First-principles data

DFT (r2SCAN) predicts that an Er-for-Y substitution in Al₃YN₄ (Cm, #8) (ordered phase of the alloy) has a d_min(Er–N), q = +1 of 2.10 Å and an Er dopant offset from the lattice site at q = +1 of 0.09 Å.